First-principles data

tetragonal Ti₃Mo₂Pd (No. 123); PET-MAD-S 1.6 (machine-learned potential); shear modulus (Hill average): 44.72 GPa; Young's modulus (Hill average): 122.4 GPa; elastic constant C11: 217.7 GPa; elastic constant C12: 137.3 GPa; elastic constant C13: 116.7 GPa; elastic constant C33: 220.8 GPa
trigonal HgBiP (No. 156); PET-OMAD-S (machine-learned potential); shear modulus (Hill average): 15.90 GPa; Young's modulus (Hill average): 41.84 GPa; elastic constant C11: 68.29 GPa; elastic constant C12: 28.18 GPa; elastic constant C13: 26.28 GPa; elastic constant C33: 47.90 GPa
orthorhombic Pb₃Se₄ (No. 55); SevenNet-0 (machine-learned potential); shear modulus (Hill average): 10.84 GPa; Young's modulus (Hill average): 26.75 GPa; Poisson's ratio (Hill average): 0.234; longitudinal speed of sound in a polycrystal: 2.104 km/s; transverse speed of sound in a polycrystal: 1.239 km/s; elastic Debye temperature: 129.4 K
triclinic Ir₄BiSb₃P₄ (No. 1); PET-OMat-S (machine-learned potential); shear modulus (Hill average): 83.95 GPa; Young's modulus (Hill average): 210.5 GPa; highest zone-centre vibration of the computed cell: 461.3 cm⁻¹; energy of mixing from IrSbP and IrBiP in the P21/c structure: 7.062 meV/atom; Poisson's ratio (Hill average): 0.254; longitudinal speed of sound in a polycrystal: 4.918 km/s